First-principles data

Calculations on MgO₆Sn₂Sr (space group R3, rhombohedral) with MS1 yield an effective mass of electrons of 0.31 m₀. Calculations on C₆Pb₂Si₃Sn (space group P1, triclinic) with PBEsol+D3(BJ) yield a density of electronic states g(E) within roughly 0.4 eV on either side of the Fermi level of 0.119 states/eV per atom. Calculations on NaO₆RbTa₂ (space group Amm2, orthorhombic) (keeping the KNaTa₂O₆ lattice) with r2SCAN+rVV10 yield an effective mass of electrons of 0.42 m₀. With r2SCAN-L, we obtain for FeMnNi₃Pt₃ (space group C2/m, monoclinic) a density of electronic states g(E) within roughly 0.2 eV on either side of the Fermi level of 0.633 states/eV per atom, a degree of spin polarisation around E_F of -38.25 % and a maximum local spin moment of 3.608 μ_B. With DFT-PBEsol, we obtain for MgO₆Pb₂Re (space group Fm3̄m, cubic) a calculated density of 9.645 g/cc, a mean distance to the closest neighbouring atom of 2.098 Å, a length of lattice vector a of 7.918 Å and a ⟨d_NN⟩ (Mg site, 6-fold coordination) of 2.055 Å. Calculations on MnPtNi2 (space group P4/mmm) (on the lattice of MnPtPd2) with DFT (LDA) yield a net magnetization of 1.27 Bohr magnetons per atom. With DFT (r2SCAN), we obtain for Al₄HfIr₅ (space group P4/mmm, tetragonal) a cell volume per atom of 14.2 Å^3/atom. Calculations on HgMnSSe (space group P3m1, trigonal) with MACE-MPA-0 (machine-learned potential) (remark: not the ground state) yield a cell volume per atom of 26.7 Å^3/atom. Calculations on Mn2NiMoO6 (space group R3) with DFT (r2SCAN) (remark: doubtful) yield a density of electronic states g(E) within roughly 0.2 eV on either side of the Fermi level of 0.487 states/eV per atom, a degree of spin polarisation around E_F of -71.61 % and a maximum local spin moment of 3.553 μ_B. Calculations on Mn₂PdTa₃ (space group P4/mmm, tetragonal) with MACE-MPA-0 (machine-learned potential) yield an E_form of -0.25 eV per atom. Calculations on Cr₂GeMo (space group Ama2, orthorhombic) with vdW-DF2 (remark: doubtful: it includes the strain energy of another functional's geometry) yield an E_form of 0.17 eV per atom. With EAM (force field), we obtain for CoFe₄Pd (space group P4/mmm, tetragonal) (remark: doubtful: it relaxed to a cell whose proportions differ from the given one's by over 8%; without LO-TO splitting) a highest Γ-point phonon frequency of 279 cm-1. Calculations on Al₂CaO₆Zr (space group R3, rhombohedral) with MACE-MPA-0+D3(BJ) (machine-learned potential) yield a lowest optical-branch frequency at the BZ center (negative for an imaginary mode) of 171.1 cm-1. With MACE-MPA-0 (machine-learned potential), we obtain for Ag₃C₆CsK₂ (space group C2/m, monoclinic) an arithmetic mean of the Voigt and Reuss shear moduli of 14.76 GPa, a Hill-averaged Young's modulus of 38.58 GPa, a ν_VRH of 0.307, a polycrystalline longitudinal sound velocity of 4.114 km/s, an aggregate shear-wave velocity V_S of 2.171 km/s and a Debye temperature from elastic constants of 241.4 K. With DFT-PBEsol, we obtain for FeGa₄Sc₂Sn₂ (space group I4/mmm, tetragonal) a calculated density of 6.617 g/cc, a mean distance to the closest neighbouring atom of 2.629 Å, a length of lattice vector a of 4.181 Å, a c of 19.01 Å and a ⟨d_NN⟩ (Ga site, 3-fold coordination) of 2.462 Å. Calculations on Au₂CaLa₃Si₂ (space group P1, triclinic) with BEEF-vdW yield a density of electronic states g(E) within roughly 0.4 eV on either side of the Fermi level of 0.788 states/eV per atom. Calculations on CaGa₂Mg₅ (space group Immm, orthorhombic) with TM (remark: doubtful: it includes the strain energy of another functional's geometry) yield an E_form of -0.17 eV per atom. Calculations on Co4CuSe8 (space group F-43m) (+1.2% uniaxial strain along [001]) with vdW-DF3-opt1 yield a cell volume per atom of 18.1 Å^3/atom. With PET-OMAD-S (machine-learned potential), we obtain for Ti2CoPd2Si4 (space group P-3m1) (+0.8% uniaxial strain along [11-20]) a strain energy per atom of 0.328 meV per atom and a longitudinal stress in uniaxial tension (+) or compression (−) of 1.000 GPa. With PBEsol+DMFT, we obtain for TiAg (space group Pm-3m) a largest long-lived d-shell local moment in the paramagnetic state of 0.826 μ_B, a largest instantaneous d-shell magnetic moment of 1.835 μ_B and a quasiparticle mass enhancement factor m*/m_b of 1.847. With DFT-PBEsol, we obtain for N₂SbU₂ (space group P3̄m1, trigonal) a density of electronic states g(E) within roughly 0.2 eV on either side of the Fermi level of 1.727 states/eV per atom, a degree of spin polarisation around E_F of 74.51 %, an arithmetic mean of the Voigt and Reuss shear moduli of 72.23 GPa, a Hill-averaged Young's modulus of 184.7 GPa, an elastic constant C11 of 236.7 GPa and an elastic constant C12 of 118.2 GPa. With DFT (r2SCAN), we obtain for Ag₄Au₅Mn (space group P2/m, monoclinic) (remark: not the ground state) a cell volume per atom of 17.2 Å^3/atom. With PBEsol+DMFT, we obtain for BaO₆PdPt₂ (space group Cmmm, orthorhombic) a largest long-lived d-shell local moment in the paramagnetic state of 0.000 μ_B and a largest instantaneous d-shell magnetic moment of 0.851 μ_B. With vdW-DF2, we obtain for SeSn₂TaTe₇V (space group Pm, monoclinic) (under an applied pressure of 8 GPa) a cell volume per atom of 28.4 Å^3/atom.